Computed values

formula, space group, case, method, remark, result
Pd5Au, C2/m, "(1 0 0) face, 9.0 Å thick film", GGA-PBEsol, -, work function 5.41 eV
Heusler VNi2Al, -, -, r2SCAN meta-GGA, -, density of states within about 0.2 eV of the Fermi level 0.830 states/eV per atom; mean Fermi velocity 2.567 10⁵ m/s
YScAs, P4/nmm, "(100) surface, 12.2 Å film", r²SCAN+SOC, -, density of states within about 0.2 eV of the Fermi level 0.968 states/eV per atom
ZrTeSe4, C2/m, "neutral Te vacancy, 36-atom cell", HSE06+D3(BJ), "doubtful: the cell, or its vacuum, may be too small for this result", calculated widest gap near the Fermi level 1.104 eV; calculated gap between filled and empty levels 1.104 eV
Fe6Si, R-3m, -, r2SCAN meta-GGA, -, net spin moment of the cell 59.4 μB; largest spin moment on one atom 2.703 μB
CoCr2Te4, C2/m, -, GGA-PBEsol, -, volume 21.3 Å³/atom
Ti2Cr2C3N, R-3m, "Vac_C[0] center (next to 6 Cr), supercell of 32 atoms", HSEsol, -, net spin moment of the cell 15.5 μB; largest spin moment on one atom 2.136 μB
Pt2Ni2Cu5Al, C2, "(1 0 0) face, 8.4 Å thick film", r²SCAN+rVV10, -, work function 5.04 eV